* reaction Ru(acac)2(CO)* → Ru(acac)(CO)* + acac* on Al-terminated RuAl(100), acac: acetylacetonate: r²SCAN+rVV10//rev-vdW-DF2 (remark: the same calculation in rev-vdW-DF2 missed its lab check; no saddle was found on the path) Ea along the proposed path (from the adsorbed reactant) 0.47 eV
* SiBCN (amorphous, 8 at% H, model formula Si28B24N54C8H10), reaction B-C + HF → B-F + H-C of one molecule with one B-C bond, for a single B–C bond of 1.57 Å chosen as representative, the attacked B having 2 N and 1 C nearest neighbours and the leaving C having 2 B and 2 Si, at 108°, 113° and 114° to the bond: PBE0-D3(BJ) on r²SCAN+rVV10 geometries (remark: the glass is a bond-switching model; this glass's gap and easiest reactions may be those of defects; the molecule splits at another bond first) calculated band gap Eg of the simulation cell (Γ point, product) 4.34 eV
* aqueous half-reaction [MoO2Cl2(OH)(H2O)]⁻ + e⁻ ⇌ [MoO2Cl2(OH)]²⁻ + H2O: PBE0-D3(BJ)/SMD//B3LYP-D4 with no outer waters and a literature proton hydration energy (remark: the same calculation in ωB97M-V/SMD missed its lab check; the method's mean absolute error on like measurements is 0.38 V) standard half-cell reduction potential versus SHE -0.32 V
* the aqueous cleavage of the Si-O bond of Si(CH3)3-OSiH3 (a cluster model of a low-k organosilicate) by HF with H3O⁺, 3 further explicit waters, etchant at 1 mol/L, its parts already together, direct path with no adduct: ωB97M-V/SMD//B3LYP-D4 (remark: this method missed its lab check) electronic complexation energy (reactant complex minus separated reactants) -33.8 kJ mol⁻¹, electronic energy of the transition state relative to the separated reactants (Si-F forms, Si-O breaks and 3 H transfers) 21.1 kJ/mol, electronic energy of the exit-channel complex relative to the separated-reactant asymptote -50.1 kJ mol⁻¹
* gaseous HOCl, name: hypochlorous acid: binary-encounter-Bethe (BEB) theory on Hartree-Fock orbitals with an ωB97M-V threshold (remark: not checked against measurements) total EI cross section (100 eV) 4.86 Å², total EI cross section (200 eV) 3.99 Å², total EI cross section (500 eV) 2.40 Å², total EI cross section (1000 eV) 1.46 Å²
* GaCl + H⁺ + 2e⁻ channel in the electron ionization of gas-phase GaHCl: ωB97M-V//ωB97X-D3(BJ) (remark: not checked against measurements) thermodynamic threshold (T = 0 K) 14.37 eV
* Ta(HBr)NBr4* decomposition to TaNBr4* and HBr* over the N-terminated (10-11) facet of epsilon-TaN: rev-vdW-DF2 (remark: this method puts whole depositions too far uphill) ΔEr (each adsorbed species calculated separately) -2.10 eV
* bond scission of adsorbed NBN that gives BN* and N* on iridium (211): rev-vdW-DF2 (remark: this method missed its lab check; the barrier may be too low, as DFT didn't follow the whole path) ETS − EIS, with the adsorbed reactant as initial state 0.57 eV
* polar orthorhombic (Pca21) Hf0.5Zr0.5O2 with Ti on 6.25% of the cation sites, (111) film at +2% biaxial strain, one quasi-random Hf15Zr15Ti2O64 cell, uniform polarization reversal through the tetragonal structure: HSE06 on r²SCAN+rVV10 geometries calculated E_gap (at the transition state) 4.79 eV
* gaseous acac⁻, singlet, anion of: the neutral radical of the acetylacetonato ligand: ωB97X-D3(BJ) Hirshfeld (stockholder) charge of each CH3 group -0.04 e, algebraically smallest Hirshfeld (stockholder) charge on an individual C atom not attached to H 0.03 e, highest Hirshfeld (stockholder) charge on any C without a bound H 0.04 e, net charge on each O atom from Hirshfeld population analysis -0.39 e, net charge on the CH group from Hirshfeld population analysis -0.21 e
* a-In-Ga-O (cation ratio In:Ga = 1:2), O atom (neighbours Ga at 1.82 Å (which has 4 O), In at 2.13 Å (5 O), In at 2.15 Å (6 O)), non-defective cell, melt-quench realization 2: LAK ΔSCF on r²SCAN geometries (remark: not checked against measurements; a learned potential made the glass) XPS chemical shift ΔEb of the O 1s level relative to its mean in the defect-free film -0.17 eV
* a 6-atom Co cluster on bare β-Mo2N(001), lowest form found, unreacted with the surface: r²SCAN+rVV10 (remark: this method missed its lab check; the slab's magnetism may be an artefact; a cluster changed between flat and heaped in this method; the flat form isn't level) island binding energy per atom with respect to well-separated adatoms (> 0 if bound) 0.29 eV, average energy per atom needed to remove all atoms of the cluster from the surface to vacuum as free atoms 4.05 eV
* amorphous InGaZnO4, Zn atom (neighbours O at 1.91, 2.01 and 2.03 Å; H at 1.67 Å; nearest metal Zn at 2.98 Å; 1.67 Å from the defect) at interstitial H (charge -1; as H on metal; nearest metals Zn at 1.7 Å, Zn at 1.7 Å, Zn at 2.6 Å, Zn at 2.8 Å and Zn at 3.3 Å): LAK ΔSCF on r²SCAN geometries (remark: not checked against measurements; a learned potential made the glass; usually not the lowest form at this charge; includes a lasting rearrangement of the glass; without the cell's charged background, about 0.2 eV higher per unit of positive charge) XPS chemical shift ΔEb of the Zn 2p level relative to its mean in the defect-free film -0.05 eV
* aqueous-phase [In(C4H4O6)(H2O)4]+, octahedral, singlet, ligand bound by 1 alcohol O and 1 carboxyl O, protonated at alcohol O and carboxyl O; ligand, in any protonation state: L-tartrate: B3LYP-D4/C-PCM with no outer waters highest vibrational wavenumber in the harmonic approximation 3798 cm⁻¹
* bare W(110), reaction SiH3(NSi2H6) → SiH2(NSi2H6)* + H* at a full inhibitor layer of aniline (bound by aniline → C6H6N* + ½ H2; 2.0 per nm²), less one molecule per cell,, 1.48 nm² cell, gas at 10 Pa: transition-state theory on optB88-vdW//r²SCAN+rVV10 (remark: not checked against measurements; assumes that the H is carried off; with estimated vibrations) log10 of the net turnover frequency in s⁻¹ at 150 °C, neglecting competing reactions 4.4, log10 of the net turnover frequency in s⁻¹ at 250 °C, neglecting competing reactions 4.3, log10 of the net turnover frequency in s⁻¹ at 350 °C, neglecting competing reactions 4.3
* CoSi2 (Fm-3m), free-standing 0.6 nm diameter [100] nanowire, 12 atoms per repeat, as Co4Si8: PBEsol on rescaled r²SCAN geometries (remark: this method missed its lab check on elements' work functions; partly reconstructed from the ideal cut) Φ 4.42 eV
* beta-Si3N4, interstitial lithium, charge state +1: hybrid DFT (HSE06) (remark: rough, as an atom is too loosely held to be harmonic) harmonic lithium–nitrogen stretch constant for the 6 closest nitrogen atoms -0.9 eV/Å²
* freestanding (0001)-oriented α-Al2O3 (corundum structure, R-3c) film 8 cation layers thick, orientation referred to a 4.8 Å × 4.8 Å × 13.0 Å cell, in-plane strain εxx = εyy = -2%, uncovered faces: PBEsol on r²SCAN+rVV10 geometries (remark: not checked against measurements) specific surface energy (mean of both faces, relative to the equally strained crystal) 2.11 J/m², energy relative to the bulk α (corundum, R-3c) phase without strain 357.8 meV per cation, energy of the equally strained crystal that it was cut from relative to the bulk α (corundum, R-3c) phase without strain 49.0 meV per cation, vacuum-level difference ΔE_vac between the two sides (absolute value) 0.00 eV
* amorphous indium gallium zinc oxide with an atomic ratio of In:Ga:Zn = 1:1:2, O atom (neighbours Zn at 1.91 Å (which has 4 O), Zn at 1.98 Å (4 O), In at 2.04 Å (4 O), In at 2.32 Å (6 O)), defect-free, melt-quenched sample 4, broadened by 1 eV, energy scale aligned to the experimental peak of ZnO: r²SCAN with half a core hole (remark: such values missed their lab check; a learned potential made the glass) O K-edge absorption onset at a cross section of 0.25 Mb 531.66 eV, absorption-weighted mean photon energy ⟨E⟩ at the O K edge from 528 to 548 eV 538.71 eV, 1st peak energy in O K-XANES (of 2 peaks) 536.6 eV, O K-edge photoabsorption peak location (no. 2 of 2) 541.6 eV
* sinoite (Si2ON2), substitutional palladium on the silicon site: DD-RSH-CAM ZPL position for hole capture by a center of charge -2 4.29 eV, E_rel (h⁺ capture at q = -2) 0.90 eV, mean phonon energy of the q → q + 1 hole-capture transition with q = -2 99 meV, lower bound on the electron–phonon coupling strength (Huang–Rhys S) for hole capture at defect charge -2 9.1, classical hole capture barrier (q = -2) 3.18 eV, PL peak position for radiative hole capture by the -2 charge state 3.39 eV
* amorphous In-Ga-Zn oxide (In:Ga:Zn = 2:3:1), O atom (bonded to 1 In and 2 Ga; 3.27 Å from the defect) at an O vacancy (charge +2; the missing O was bonded to 1 In and 2 Ga; nearest metals In at 2.1 Å, Ga at 2.3 Å, Ga at 2.5 Å, Ga at 2.6 Å and Ga at 3.5 Å): DFT (r2SCAN) (remark: such values missed their lab check; a learned potential made the glass) ¹⁷O quadrupolar coupling constant C_Q 2.97 MHz, EFG asymmetry parameter η 0.66
* the gas-phase dissociative electron attachment e⁻ + CuCl(NMe3) → Cu(NMe3) + Cl⁻: r²SCAN-D4//ωB97X-D3(BJ) (remark: not checked against measurements) thermodynamic threshold (T = 0 K) 1.46 eV
* rocksalt HfN (Fm-3m): DFT (r2SCAN) lattice parameter along the a axis 4.525 angstrom [experimental value: a = 4.51 Å (cubic, powder)]
* bare Mo(110), reaction BuPO3H2 → C4H10O3P* + H* (by C-H scission; BuPO3H2 = butylphosphonic acid), 1.12 nm² cell, gas at 10 Pa: transition-state theory on optB88-vdW//r²SCAN+rVV10 (remark: r2SCAN+rVV10 missed its lab check on sticking probabilities; with estimated vibrations) lg(k/s⁻¹) for the reaction starting from the adsorbed state, 250 °C 5.9
* BuSH adsorbed on bare Rh(111), coverage 1.01 per nm², reacted: split into C4H9S (on Rh) and H (on Rh), 1 S-H bond opened: r²SCAN+rVV10 (remark: this method missed its lab check; other products may be lower) reaction energy for chemisorption from the gas, with reaction at the surface (negative = exothermic) -3.15 eV
* gas-phase ion-pair formation e⁻ + InH2Et → InH2⁻ + C2H5⁺ + e⁻: B2GP-PLYP-D3(BJ)//ωB97X-D3(BJ) (remark: not checked against measurements) thermodynamic threshold (T = 0 K) 9.24 eV
* monoclinic HfO2, complex formed by substitutional silicon on the hafnium site and substitutional nitrogen on the oxygen site, ground-state structure at each charge state q: DFT (r2SCAN) (remark: not checked against measurements) relaxation volume for q = +3, EF at the VBM -2.9 Å3, ΔV_rel (q = +3, EF = EC) -0.3 Å3, dE_f/dε_∥ ((001) biaxial strain, tension positive, charge state +3, EF = E_VBM) -43 meV/%, strain coefficient of the formation energy for uniaxial stress along [100], tension positive, charge state q = +3, EF = VBM 6 meV/%
* Al3Ti (I4/mmm), interstitial Al, Al-Al dumbbell on Al's site, oriented about ⟨001⟩, D022 structure: RPBE + dilute-defect thermodynamics with r²SCAN vibrations (remark: not checked against measurements) base-10 logarithm of the equilibrium number of defects per lattice site at 400 °C in the stoichiometric compound -15.1, log10 ceq (per lattice site) at 400 °C, Al-rich by 0.2 at.% -13.6, log10 ceq (per lattice site) at 400 °C, Ti-rich by 0.2 at.% -16.7
* wurtzite ZnO with Ca on 8.33% of the cation sites, (0001) film at +1% biaxial strain, one quasi-random Zn44Ca4O48 cell, single domain: r²SCAN+rVV10 (remark: not checked against measurements) piezoelectric coefficient e33 1.69 C/m2, piezoelectric coefficient e31 -0.60 C/m2, piezoelectric coefficient e15 -0.45 C/m2, e31,f -1.71 C/m2
* clean Ru(0001) surface, band of the C-H stretch of CH bonded to two C and Ru (the higher in wavenumber of 2 such; 3 modes per cell) at the reacting site after the step aniline → NHPh* + H* (aniline dissociates at a bond to H), computational cell 1.0 nm² in area: DFT-PBEsol (remark: such values missed their lab check in r2SCAN+rVV10; the product may have lower forms) intensity-weighted centroid of the harmonic frequencies 3062 cm⁻¹
* bixbyite In2O3, substitutional copper on the indium site, In site with 6 O ligands, mean bond length 2.18 Å, net spin moment 2 μB when the charge is 0 and 1 μB when it is -1, metastable geometry at charge -1: DFT (r2SCAN) (remark: one charge would lose its carrier to a band; this method missed its lab check) acceptor level (0/1-) above Ev 1.69 eV, acceptor level (0/1-) below Ec -0.02 eV
* amorphous In-Ga-Zn oxide (In:Ga:Zn = 2:1:1), O atom (bonded to 3 In and 1 Zn; 3.82 Å from the defect) at an O vacancy (charge +2; the missing O was bonded to 2 In and 2 Zn; nearest metals Zn at 1.8 Å, Zn at 2.1 Å, In at 2.3 Å, In at 2.7 Å and Ga at 3.3 Å): LAK on r²SCAN geometries (remark: such values missed their lab check; a learned potential made the glass; includes a lasting rearrangement of the glass) ¹⁷O quadrupolar coupling constant C_Q 3.46 MHz